First-principles data

formula  system  theory  remark  intrinsic domain-wall motion barrier (no defect) for the same wall area [eV]
La in place of Hf at the 180° domain wall on (010) in polar orthorhombic (Pca21) HfO2  with the tetragonal pattern reversed and the polar layers in register, which is locally Pbca, at -2% biaxial strain across the polar axis, charge -1, defect at (0, 0, 0) of the non-polar parent's cell, one defect per 52 Å² of wall, wall moving with oxygen crossing the cation plane  PBEsol on r²SCAN+rVV10 geometries  not checked against measurements  0.724
substitutional Zr on the Al site at the 180° domain wall lying in the (213̄0) plane of wurtzite AlN  IDB* wall with one kink per 2.5 unit cells, moving by kink propagation, q = +1, wall area per defect 123 Å²  r²SCAN on r²SCAN+rVV10 geometries  not checked against measurements  1.519
Gd in place of Hf paired with a vacancy of O at the 180° domain wall on (100) in polar orthorhombic (Pca21) HfO2  with the tetragonal pattern reversed and the polar layers in register, charge +1, defect at (0, 0, 0) and (0.25, -0.25, 0.25) of the non-polar parent's cell, 3-fold O site, one defect per 51 Å² of wall, wall moving with oxygen crossing the cation plane  PBEsol on r²SCAN+rVV10 geometries  not checked against measurements  0.103